Computed values

* Bi5 I1 Sr8 (I-4, tetragonal), (110) face: DD-RSH-CAM, as a correction to r2SCAN+rVV10 DD-RSH-CAM ionization potential 3.71 eV, electron affinity χ calculated with DD-RSH-CAM 2.42 eV